Calculated properties

At the RPBE on r2SCAN geometries level, Mo impurity in tungsten (W) (Pm-3n) (remark: the same calculation in r2SCAN missed its lab check on differences between solutes) shows an equilibrium activation energy for diffusion by the vacancy mechanism, relative to its most stable site of 6.19 eV.

At the r²SCAN level, dissolved Fe in Re (P63/mmc) (remark: this method missed its lab check on differences between solutes) shows an equilibrium activation energy for diffusion by the vacancy mechanism, relative to its most stable site of 4.76 eV.

At the optB86b-vdW on r2SCAN geometries level, Cu impurity in silver (Ag) (Fm-3m) (remark: the same calculation in r2SCAN missed its lab check on differences between solutes) shows an equilibrium activation energy for diffusion by the vacancy mechanism, relative to its most stable site of 1.57 eV.

At the r²SCAN level, Rh impurity in tantalum (Ta) (Im-3m) (remark: this method missed its lab check on differences between solutes) shows an equilibrium activation energy for diffusion by the vacancy mechanism, relative to its most stable site of 4.67 eV.